Hf2WN3 [I4/mmm] | HSE06 | formation energy -1.11 eV/atom
Cs2SnCl4Br2 [I4/mmm] | r2SCAN (remark: doubtful) | reciprocal of the direction-averaged inverse hole effective mass 1.500 m_0